Na3Cl2Br (P-6m2) by PBE+D3(BJ) => CBM effective mass 0.38 m_e
Sn2GeSiO8 (Pmmm) by DFT (PBE) => CBM effective mass 0.23 m_e